We ran GGA-PBEsol on the (010) surface of Cd4HgS4Te (Cm, monoclinic) (4.2 Å film) and found that its ionization energy is 5.70 eV.
We ran GGA-PBEsol on the (001) surface of Tl2ZnF4 (I4/mmm, tetragonal) (20.7 Å film) and found that its ionization energy is 5.97 eV.
We ran HSE06 on the (100) surface of Tl2HgSnTe4 (I-42m, tetragonal) (16.8 Å film) and found that its ionization energy is 5.57 eV.
We ran optB88-vdW on the (110) surface of Mg2Si3O8 (C2/m, monoclinic) (14.2 Å film) and found that its ionization energy is 7.75 eV.
When a (11-20) slab of BaMoF6 (about 11 Å thick (on the ordered crystal's own axes)) is calculated with r²SCAN, the ionization energy is 5.54 eV.
When the (100) surface of Zn5SSe2Te2 (I-4m2, tetragonal) (8.2 Å film) is calculated with LDA, the ionization energy is 5.43 eV.
We ran r²SCAN on the (110) surface of beta-cristobalite-type GeO2 (I-42d, tetragonal) (7.2 Å film) and found that its ionization energy is 8.43 eV.
We ran HSE06 on the (100) surface of Cd2Hg3Te5 (Imm2, orthorhombic) (6.9 Å film) and found that its ionization energy is 5.47 eV.
When the (100) surface of Al3PAs2 (I-4m2, tetragonal) (6.0 Å film) is calculated with BLYP, the ionization energy is 4.97 eV.
We ran r2SCAN+SOC on the (110) surface of SiGe (Fmmm, orthorhombic) (12.7 Å film, hydrogen-capped) and found that its ionization energy is 4.49 eV.
When the (110) surface of Ca2Ta2O7 (C2/m) (16.3 Å film) is calculated with optB86b-vdW, the ionization energy is 6.67 eV.
We ran HSEsol on an ultrathin sheet of HfSeTe (P21/m, monoclinic) (1 layer) (remark: doubtful: this k-mesh is coarse for a metal) and found that its ionization energy is 5.26 eV.
We ran GGA-PBEsol on the (110) surface of NaTaN2 (I-42d, tetragonal) (15.0 Å film) and found that its ionization energy is 3.85 eV.
When the (10-10) surface of Cs3F2Cl (P-3m1, trigonal) (3.8 Å film) is calculated with HSE06, the ionization energy is 6.12 eV.
When the (010) surface of CuPbAsO4 (P-1, triclinic) (11.4 Å film) is calculated with r2SCAN+SOC, the ionization energy is 5.67 eV.
We ran HSE03 on a neutral vacant Rh site (Vac_Rh) in a sheet of BiRhBr6 (32-atom cell) and found that its ionization energy is 7.23 eV.